## InGeS3 in #12, two-dimensional crystal, 2 monolayers
HISS results
calculated direct gap Eg,dir: 2.167 eV

## Mg2Y3In(110) in #123, 10.6 Å thick layer
r²SCAN+D3(BJ)-ATM results
N(E) within ~0.2 eV of EF: 1.140 states/eV per atom

## o-SiP2 in #62, two-dimensional crystal, 2 monolayers
HISS results
CBM depth below vacuum: 3.94 eV

## Rb2PdF3Cl in Amm2, neutral Pd interstitial, 28-atom cell, from the pure elements
LAK results
remark: doubtful: it includes the strain energy of another functional's geometry
formation energy E_f: 1.45 eV

## CrHfCN in Cm, neutral Cr vacancy, 32-atom cell
PBEsol+DMFT results
largest lasting magnetic moment of any d shell in the paramagnetic regime: 2.594 μ_B
max. d-shell μ_inst: 2.953 μ_B

## ScTi5Co6 in #71
PBEsol results
remark: without LO-TO splitting
maximum zone-center phonon frequency (no LO-TO splitting): 320 cm^-1

## WIr2Al(110) in #123, 10.0 Å thick layer
r²SCAN+SOC results
N(E) within ~0.2 eV of EF: 0.573 states/eV per atom

## TiS in P63/mmc
PBEsol results
ΔHf: -1.61 eV per atom
lab value: formation enthalpy = -65 kcal/mol (298 K)

## In2SbP in #115
r²SCAN results
elastic-constant Debye temperature TD: 239.3 K

## roterbärite (CuPdBiSe3), (001) face, 20.0 Å thick layer
HSE06 results
mean distance to the closest neighbouring atom: 2.460 angstrom
film thickness t from the outermost nuclear positions: 18.19 angstrom
closest atom–atom distance: 2.335 angstrom

## Sr2TaNbO6 in P4/mmm, neutral O vacancy (next to 1 Nb and 1 Ta), 30-atom cell
OFR2 results
N(E) within ~0.4 eV of EF: 0.252 states/eV per atom

## SrMg4AgZn2 in #166
r²SCAN+D3(BJ)-ATM results
N(E) within ~0.4 eV of EF: 0.385 states/eV per atom